Calculated properties

r2SCAN+D3(BJ)-ATM predicts that TiPBr (P3m1) (remark: doubtful) has an electron effective mass of 1.15 m_e.